formula	symmetry	case	method	remark	result
α-Gd2S3	-	-	DFT (r2SCAN)	-	⟨γ⟩_Wulff 0.70 J/m^2; Wulff area ratio A_{hkl}/A_total for the dominant form 33 %; Wulff shape flatness 1.47; elongation ratio of the Wulff shape 1.3; sphericity of the Wulff shape 0.89; nanoparticle formation energy (size 5 nm) -2.223 eV per atom
Sr3Zr4Zn10 intermetallic	P-6m2, hexagonal	-	r²SCAN+rVV10	-	⟨γ⟩_Wulff 0.78 J/m^2; Wulff area ratio A_{hkl}/A_total for the dominant form 62 %; Wulff shape flatness 3.02; elongation ratio of the Wulff shape 1; sphericity of the Wulff shape 0.74; nanoparticle formation energy (size 5 nm) -0.128 eV per atom
WMoO6	Pnma	-	r²SCAN+U	with most of the surface rearranged	⟨γ⟩_Wulff 0.39 J/m^2; Wulff area ratio A_{hkl}/A_total for the dominant form 46 %; Wulff shape flatness 1.15; elongation ratio of the Wulff shape 2.77; sphericity of the Wulff shape 0.78; nanoparticle formation energy (size 5 nm) -1.964 eV per atom
Hf10Ga3PbSnC6	P3m1, trigonal	-	DFT (r2SCAN)	-	⟨γ⟩_Wulff 0.85 J/m^2; Wulff area ratio A_{hkl}/A_total for the dominant form 69 %; Wulff shape flatness 4.09; elongation ratio of the Wulff shape 1; sphericity of the Wulff shape 0.65; nanoparticle formation energy (size 5 nm) -0.673 eV per atom
cesium indium sulfide CsInS2	C2/c, monoclinic	-	r²SCAN+rVV10	-	⟨γ⟩_Wulff 0.41 J/m^2; Wulff area ratio A_{hkl}/A_total for the dominant form 28 %; Wulff shape flatness 1.47; elongation ratio of the Wulff shape 1; sphericity of the Wulff shape 0.92; nanoparticle formation energy (size 5 nm) -1.107 eV per atom
W2O4(P2O7)	Pnma	-	r²SCAN+rVV10	-	⟨γ⟩_Wulff 0.50 J/m^2; Wulff shape flatness 1.05
ZrSiSe	I4/mmm	-	r²SCAN+rVV10	-	⟨γ⟩_Wulff 0.78 J/m^2; Wulff area ratio A_{hkl}/A_total for the dominant form 64 %; Wulff shape flatness 3.59; elongation ratio of the Wulff shape 1; sphericity of the Wulff shape 0.70; nanoparticle formation energy (size 5 nm) -1.048 eV per atom
Ti12SiO4N12	I-43m, cubic	face: (1 0 0)	DFT (r2SCAN)	-	⟨γ⟩_Wulff 1.11 J/m^2; Wulff shape flatness 1; elongation ratio of the Wulff shape 1; nanoparticle formation energy (size 5 nm) -1.996 eV per atom
RbKCuVSe4	F222, orthorhombic	-	r²SCAN+rVV10	-	⟨γ⟩_Wulff 0.30 J/m^2; Wulff area ratio A_{hkl}/A_total for the dominant form 37 %; Wulff shape flatness 1.18; elongation ratio of the Wulff shape 2.44; sphericity of the Wulff shape 0.82; nanoparticle formation energy (size 5 nm) -0.976 eV per atom
Cu3In5As2Se6	I-43m	-	r²SCAN+rVV10	-	⟨γ⟩_Wulff 0.57 J/m^2; Wulff area ratio A_{hkl}/A_total for the dominant form 100 %; Wulff shape flatness 1; elongation ratio of the Wulff shape 1; sphericity of the Wulff shape 0.90; nanoparticle formation energy (size 5 nm) -0.368 eV per atom
radium titanium oxide Ra4TiO6	Cmcm, orthorhombic	-	DFT (r2SCAN)	-	⟨γ⟩_Wulff 0.47 J/m^2; Wulff area ratio A_{hkl}/A_total for the dominant form 48 %; Wulff shape flatness 1.64; elongation ratio of the Wulff shape 1.09; sphericity of the Wulff shape 0.82; nanoparticle formation energy (size 5 nm) -2.831 eV per atom
Ca5Si2IF	I4/mcm, tetragonal	face: (0 0 1)	DFT (r2SCAN)	-	⟨γ⟩_Wulff 0.58 J/m^2; Wulff area ratio A_{hkl}/A_total for the dominant form 39 %; Wulff shape flatness 1.69; elongation ratio of the Wulff shape 1; sphericity of the Wulff shape 0.89; nanoparticle formation energy (size 5 nm) -1.181 eV per atom
Ca2B2O5	P-1, triclinic	-	DFT (r2SCAN)	-	⟨γ⟩_Wulff 0.69 J/m^2; Wulff area ratio A_{hkl}/A_total for the dominant form 39 %; Wulff shape flatness 1.46; elongation ratio of the Wulff shape 1.16; sphericity of the Wulff shape 0.82; nanoparticle formation energy (size 5 nm) -2.985 eV per atom
AuInTe2	I-42d	-	r²SCAN+rVV10	-	⟨γ⟩_Wulff 0.33 J/m^2; Wulff shape flatness 1; elongation ratio of the Wulff shape 1.29; sphericity of the Wulff shape 0.91; nanoparticle formation energy (size 5 nm) -0.154 eV per atom
CaNiBN	P4/nmm, tetragonal	-	DFT (r2SCAN)	-	⟨γ⟩_Wulff 1.08 J/m^2; Wulff area ratio A_{hkl}/A_total for the dominant form 57 %; Wulff shape flatness 1.61; elongation ratio of the Wulff shape 1; sphericity of the Wulff shape 0.85; nanoparticle formation energy (size 5 nm) -0.870 eV per atom
Hf3TaSn2B6	P3m1	-	DFT (r2SCAN)	-	⟨γ⟩_Wulff 1.13 J/m^2; Wulff area ratio A_{hkl}/A_total for the dominant form 61 %; Wulff shape flatness 3.06; elongation ratio of the Wulff shape 1; sphericity of the Wulff shape 0.74; nanoparticle formation energy (size 5 nm) -0.597 eV per atom